Simulation summary

transition-state theory on r²SCAN+rVV10 gives a single Y adatom on Zn(0001) (remark: this method missed its lab check on barriers) a Γ_hop per path in the easiest direction at 25 °C of 3800 s⁻¹, a Γ_hop per path in the easiest direction at 100 °C of 250000 s⁻¹, a Γ_hop per path in the easiest direction at 250 °C of 3e+07 s⁻¹ and a Γ_hop per path in the easiest direction at 400 °C of 4.2e+08 s⁻¹.

transition-state theory on PBEsol with r²SCAN+rVV10's prefactor gives Rh/Pt(100) (single adatom) (remark: the same calculation in r2SCAN+rVV10 missed its lab check on barriers; functionals disagree on its spin) a Γ_hop per path in the easiest direction at 25 °C of 4.9e-09 s⁻¹, a Γ_hop per path in the easiest direction at 100 °C of 7.5e-05 s⁻¹, a Γ_hop per path in the easiest direction at 250 °C of 4.4 s⁻¹ and a Γ_hop per path in the easiest direction at 400 °C of 1900 s⁻¹.

transition-state theory on r²SCAN+rVV10 gives a single indium adatom on the fluorine-terminated (111) surface of silicon (one fluorine atom per top-layer atom) (remark: this method missed its lab check on barriers; may depend on the cell and k-mesh; an idealized termination; only a scale, as the barrier is under 3 kT) a Γ_hop per path in the easiest direction at 250 °C of 9e+10 s⁻¹ and a Γ_hop per path in the easiest direction at 400 °C of 1.6e+11 s⁻¹.

transition-state theory on r²SCAN+rVV10 gives an isolated Ti adatom on strained Al(111) (in-plane εxx = εyy = −1.5%) (remark: not checked against measurements; only a scale, as the barrier is under 3 kT) a Γ_hop per path in the easiest direction at 250 °C of 1.4e+11 s⁻¹ and a Γ_hop per path in the easiest direction at 400 °C of 2.7e+11 s⁻¹.

transition-state theory on r²SCAN+rVV10 gives an isolated manganese adatom on the (111) surface of iridium subjected to 3% tensile biaxial strain (remark: not checked against measurements; the program warned about an electronic state) a Γ_hop per path in the easiest direction at 25 °C of 4.9e+08 s⁻¹, a Γ_hop per path in the easiest direction at 100 °C of 2.7e+09 s⁻¹, a Γ_hop per path in the easiest direction at 250 °C of 2e+10 s⁻¹ and a Γ_hop per path in the easiest direction at 400 °C of 5.9e+10 s⁻¹.

transition-state theory on rev-vdW-DF2 with r²SCAN+rVV10's prefactor gives a single Os adatom on bare TaC(100) (remark: the same calculation in r2SCAN+rVV10 missed its lab check on barriers) a Γ_hop per path in the easiest direction at 25 °C of 310000 s⁻¹, a Γ_hop per path in the easiest direction at 100 °C of 5.6e+06 s⁻¹, a Γ_hop per path in the easiest direction at 250 °C of 1.5e+08 s⁻¹ and a Γ_hop per path in the easiest direction at 400 °C of 9.6e+08 s⁻¹.

transition-state theory on r²SCAN+rVV10 with PBEsol's prefactor predicts that Bi/Zr(0001) (single adatom) (remark: this method missed its lab check on barriers; the slab's magnetism may be an artefact; only a scale, as the barrier is under 3 kT) has a Γ_hop per path in the easiest direction at 25 °C of 1.7e+11 s⁻¹, a Γ_hop per path in the easiest direction at 100 °C of 2.6e+11 s⁻¹, a Γ_hop per path in the easiest direction at 250 °C of 4.3e+11 s⁻¹ and a Γ_hop per path in the easiest direction at 400 °C of 5.6e+11 s⁻¹.

transition-state theory on rev-vdW-DF2 with r²SCAN+rVV10's prefactor predicts that Ti/TiN(100) (single adatom, bare surface) (remark: the same calculation in r2SCAN+rVV10 missed its lab check on barriers; the program warned about an electronic state; functionals disagree on its spin) has a Γ_hop per path in the easiest direction at 25 °C of 1.7e+08 s⁻¹, a Γ_hop per path in the easiest direction at 100 °C of 1.1e+09 s⁻¹, a Γ_hop per path in the easiest direction at 250 °C of 9.8e+09 s⁻¹ and a Γ_hop per path in the easiest direction at 400 °C of 3.2e+10 s⁻¹.